cubic Rb2O (110)/monoclinic Ga2Se3 (010) interface; r2SCAN+rVV10; interface separation energy 1.18 J/m²; smallest cross-interface atomic separation 1.75 Å; interfacial dipole energy -1.70 eV
Pnnm RuSb2(010) on I-42d CuInSe2(101); r2SCAN+rVV10; interface separation energy 0.723 J/m²; smallest cross-interface atomic separation 2.54 Å; interfacial dipole energy -0.0907 eV
orthorhombic perovskite BaTiO3 (010)/cubic CuBr (110) interface; r2SCAN+rVV10; interface separation energy 0.806 J/m²; smallest cross-interface atomic separation 1.91 Å; interfacial dipole energy -1.25 eV
tetragonal SnO2 (100)/tetragonal AlInP2 (112) [zincblende (110)] interface; r2SCAN+rVV10; interface separation energy 1.43 J/m²; smallest cross-interface atomic separation 1.68 Å; interfacial dipole energy 0.437 eV
cubic GeTe (110)/cubic Ca3BiN (110) interface; r2SCAN+rVV10; interface separation energy 0.726 J/m²; smallest cross-interface atomic separation 2.95 Å; interfacial dipole energy 2.58 eV
Pm-3m ScAl3(100) on P42/mnm TiO2(100); r2SCAN+rVV10 (remark: this method failed a lab check: work of separation); interface separation energy 1.38 J/m²
t-HfO2 (100)/cubic GaSb (110) interface; r2SCAN+rVV10; interface separation energy 0.952 J/m²; smallest cross-interface atomic separation 1.82 Å; interfacial dipole energy -1.43 eV
cubic MgSe2 (100)/B1 LiF (100) interface; r2SCAN+rVV10; interface separation energy 0.197 J/m²; smallest cross-interface atomic separation 2.03 Å; interfacial dipole energy 1.82 eV
rhombohedral KNdS2 (10-14)/hexagonal BeO (10-10) interface; r2SCAN+rVV10; interface separation energy 1.13 J/m²; smallest cross-interface atomic separation 2.32 Å; interfacial dipole energy -0.794 eV
cubic antiperovskite Sr3BiN (100)/scheelite-type SrZnF4 (001) interface; r2SCAN+rVV10; interface separation energy 1.21 J/m²; smallest cross-interface atomic separation 1.86 Å; interfacial dipole energy -0.674 eV
cubic MgAu (110)/orthorhombic NdRhO3 (001) interface; r2SCAN+rVV10 (remark: this method failed a lab check: work of separation); interface separation energy 2.50 J/m²
hexagonal Co (10-10)/cubic Fe (110) interface; r2SCAN+rVV10; interface separation energy 5.05 J/m²; smallest cross-interface atomic separation 2.29 Å; ΔΦ (Co relative to Fe) -0.173 eV
cubic InSb (110)/orthorhombic MoO3 (100) interface; r2SCAN+rVV10; interface separation energy 0.261 J/m²; smallest cross-interface atomic separation 2.06 Å; interfacial dipole energy -2.09 eV
hexagonal CaAgP (10-10)/cubic Ar (111) interface; r2SCAN+rVV10; interface separation energy 0.167 J/m²; smallest cross-interface atomic separation 3.21 Å; interfacial dipole energy 0.520 eV
Fm-3m Ni(100) on Fm-3m YN(100); r2SCAN+rVV10 (remark: this method failed a lab check: work of separation); interface separation energy 2.37 J/m²
tetragonal YSi2 (001)/rhombohedral CdCN2 (01-12) interface; r2SCAN+rVV10 (remark: this method failed a lab check: work of separation); interface separation energy 0.573 J/m²
Pm-3m ScAl3(100) on I41/amd ScPO4(110); r2SCAN+rVV10 (remark: this method failed a lab check: work of separation); interface separation energy 0.878 J/m²
rhombohedral RbLaS2 (10-14)/tetragonal BaTiO3 (100) interface; r2SCAN+rVV10; interface separation energy 0.845 J/m²; smallest cross-interface atomic separation 2.42 Å; interfacial dipole energy -0.659 eV
fcc Cu (110)/rhombohedral LaAlO3 (10-14) interface, coincidence cell 2; r2SCAN+rVV10 (remark: this method failed a lab check: work of separation); interface separation energy 1.09 J/m²
body-centered cubic Li (110)/orthorhombic Sr3GeO (100) interface; r2SCAN+rVV10 (remark: this method failed a lab check: work of separation); interface separation energy 0.787 J/m²
hexagonal Mg (0001)/tetragonal Pt2Si (112) interface, coincidence cell 4; r2SCAN+rVV10; interface separation energy 2.79 J/m²; smallest cross-interface atomic separation 2.63 Å; ΔΦ (Mg relative to Pt2Si) -1.49 eV
MAX-phase Zr2InN (0001)/cubic InP (110) interface; r2SCAN+rVV10 (remark: this method failed a lab check: work of separation); interface separation energy 2.98 J/m²
InSe (0001) (P63/mmc)/cubic K2O (111) interface; r2SCAN+rVV10; interface separation energy 0.292 J/m²; smallest cross-interface atomic separation 3.24 Å; interfacial dipole energy 2.02 eV
Cmcm YSi(010) on Im-3m W(110); r2SCAN+rVV10; interface separation energy 2.66 J/m²; smallest cross-interface atomic separation 2.51 Å; ΔΦ (YSi relative to W) -2.50 eV